We ran r2SCAN with spin–orbit coupling on KSr2IrH8 (potassium strontium iridium hydride) [#164] and found that its VB spin splitting is 0.00 meV, its valence-band spin-splitting coefficient α is 0.00 eV Å, its spin-orbit-induced spin splitting in the conduction band is 0.00 meV and its conduction-band spin-splitting coefficient α is 0.00 eV Å.

When C10H8Cl2Cu2N2 [#14] is calculated with r2SCAN with spin–orbit coupling, the VB spin splitting is 0.00 meV, the valence-band spin-splitting coefficient α is 0.00 eV Å, the spin-orbit-induced spin splitting in the conduction band is 0.00 meV and the conduction-band spin-splitting coefficient α is 0.00 eV Å.

When RbK2H3 (rubidium potassium hydride) [#71] is calculated with r2SCAN with spin–orbit coupling, the VB spin splitting is 0.00 meV, the valence-band spin-splitting coefficient α is 0.00 eV Å, the spin-orbit-induced spin splitting in the conduction band is 0.00 meV and the conduction-band spin-splitting coefficient α is 0.00 eV Å.

When FrK2Br3 (francium potassium bromide) [#164] is calculated with r2SCAN with spin–orbit coupling, the VB spin splitting is 0.00 meV, the valence-band spin-splitting coefficient α is 0.00 eV Å, the spin-orbit-induced spin splitting in the conduction band is 0.00 meV and the conduction-band spin-splitting coefficient α is 0.00 eV Å.

We ran r2SCAN with spin–orbit coupling on TlCuZrSe3 (thallium copper zirconium selenide) [#63] and found that its VB spin splitting is 0.00 meV, its valence-band spin-splitting coefficient α is 0.00 eV Å, its spin-orbit-induced spin splitting in the conduction band is 0.00 meV and its conduction-band spin-splitting coefficient α is 0.00 eV Å.

When C16H11Cl3O5 [#2] is calculated with r2SCAN with spin–orbit coupling, the VB spin splitting is 0.00 meV, the valence-band spin-splitting coefficient α is 0.00 eV Å, the spin-orbit-induced spin splitting in the conduction band is 0.00 meV and the conduction-band spin-splitting coefficient α is 0.00 eV Å.

We ran r2SCAN with spin–orbit coupling on beta-Sr2SiO4 [P21/c] and found that its VB spin splitting is 0.00 meV, its valence-band spin-splitting coefficient α is 0.00 eV Å, its spin-orbit-induced spin splitting in the conduction band is 0.00 meV and its conduction-band spin-splitting coefficient α is 0.00 eV Å.

When Ca5V3O12F [P63/m] is calculated with r2SCAN with spin–orbit coupling, the VB spin splitting is 0.00 meV, the valence-band spin-splitting coefficient α is 0.00 eV Å, the spin-orbit-induced spin splitting in the conduction band is 0.00 meV and the conduction-band spin-splitting coefficient α is 0.00 eV Å.

We ran r2SCAN with spin–orbit coupling on CsCuZnSe2 [Cmme] and found that its VB spin splitting is 0.00 meV, its valence-band spin-splitting coefficient α is 0.00 eV Å, its spin-orbit-induced spin splitting in the conduction band is 0.00 meV and its conduction-band spin-splitting coefficient α is 0.00 eV Å.

When tetragonal Bi4Ti3O12 is calculated with r2SCAN with spin–orbit coupling, the VB spin splitting is 0.00 meV, the valence-band spin-splitting coefficient α is 0.00 eV Å, the spin-orbit-induced spin splitting in the conduction band is 0.00 meV and the conduction-band spin-splitting coefficient α is 0.00 eV Å.

When Pa2O4Se [#166] is calculated with r2SCAN with spin–orbit coupling, the VB spin splitting is 0.00 meV, the valence-band spin-splitting coefficient α is 0.00 eV Å, the spin-orbit-induced spin splitting in the conduction band is 0.00 meV and the conduction-band spin-splitting coefficient α is 0.00 eV Å.

We ran r2SCAN with spin–orbit coupling on Cs(NH3)NH2 [#62] and found that its VB spin splitting is 0.00 meV, its valence-band spin-splitting coefficient α is 0.00 eV Å, its spin-orbit-induced spin splitting in the conduction band is 0.00 meV and its conduction-band spin-splitting coefficient α is 0.00 eV Å.

We ran r2SCAN with spin–orbit coupling on RbIF6 [#148] and found that its VB spin splitting is 0.00 meV, its valence-band spin-splitting coefficient α is 0.00 eV Å, its spin-orbit-induced spin splitting in the conduction band is 0.00 meV and its conduction-band spin-splitting coefficient α is 0.00 eV Å.

We ran r2SCAN with spin–orbit coupling on C14H15NO4 [#2] and found that its VB spin splitting is 0.00 meV, its valence-band spin-splitting coefficient α is 0.00 eV Å, its spin-orbit-induced spin splitting in the conduction band is 0.00 meV and its conduction-band spin-splitting coefficient α is 0.00 eV Å.

We ran r2SCAN with spin–orbit coupling on C7H13NO2S2 [#4] and found that its VB spin splitting is 1 meV and its spin-orbit-induced spin splitting in the conduction band is 0.00 meV.

When Cs2LiInSb2 [Ibam] is calculated with r2SCAN with spin–orbit coupling, the VB spin splitting is 0.00 meV, the valence-band spin-splitting coefficient α is 0.00 eV Å, the spin-orbit-induced spin splitting in the conduction band is 0.00 meV and the conduction-band spin-splitting coefficient α is 0.00 eV Å.

When C9H6O2 [#2] is calculated with r2SCAN with spin–orbit coupling, the VB spin splitting is 0.00 meV, the valence-band spin-splitting coefficient α is 0.00 eV Å, the spin-orbit-induced spin splitting in the conduction band is 0.00 meV and the conduction-band spin-splitting coefficient α is 0.00 eV Å.

When Cs2KTl3F6 (cesium potassium thallium fluoride) [#12] is calculated with r2SCAN with spin–orbit coupling, the VB spin splitting is 0.00 meV, the valence-band spin-splitting coefficient α is 0.00 eV Å, the spin-orbit-induced spin splitting in the conduction band is 0.00 meV and the conduction-band spin-splitting coefficient α is 0.00 eV Å.

We ran r2SCAN with spin–orbit coupling on HfZrSi2O8 [#119] and found that its VB spin splitting is 0.00 meV and its spin-orbit-induced spin splitting in the conduction band is 0.00 meV.

We ran r2SCAN with spin–orbit coupling on La6Ge3S14 [#143] and found that its VB spin splitting is 8 meV and its spin-orbit-induced spin splitting in the conduction band is 1 meV.

We ran r2SCAN with spin–orbit coupling on AgCu2PS4 [#31] and found that its VB spin splitting is 0.00 meV and its spin-orbit-induced spin splitting in the conduction band is 0.00 meV.

We ran r2SCAN with spin–orbit coupling on Na2Ti9O19 (sodium titanium oxide) [#12] and found that its VB spin splitting is 0.00 meV, its valence-band spin-splitting coefficient α is 0.00 eV Å, its spin-orbit-induced spin splitting in the conduction band is 0.00 meV and its conduction-band spin-splitting coefficient α is 0.00 eV Å.

We ran r2SCAN with spin–orbit coupling on Cd3(BO3)2 [#2] and found that its VB spin splitting is 0.00 meV, its valence-band spin-splitting coefficient α is 0.00 eV Å, its spin-orbit-induced spin splitting in the conduction band is 0.00 meV and its conduction-band spin-splitting coefficient α is 0.00 eV Å.

When C18H16FNO2 [#4] is calculated with r2SCAN with spin–orbit coupling, the VB spin splitting is 0.00 meV and the spin-orbit-induced spin splitting in the conduction band is 0.00 meV.